- SiTe$_{4}$O$_{4}$F$_{20}$ (I-4), scheme: MBD, parts: molecules: HSE06+MBD (on r2SCAN+rVV10's structures) HSE06+MBD lattice energy 58.6 kJ mol⁻¹